isolated system of one neutral hydrogen atom and one neutral sodium atom, lowest electronic state found, head-on collision, by centre-of-mass energy / scalar-relativistic CCSD(T) (remark: not checked against measurements) / distance of closest approach (at 1 eV) 1.180 Å / distance of closest approach (at 3 eV) 1.050 Å / distance of closest approach (at 10 eV) 0.793 Å / distance of closest approach (at 30 eV) 0.519 Å / distance of closest approach (at 100 eV) 0.3235 Å / distance of closest approach (at 300 eV) 0.1961 Å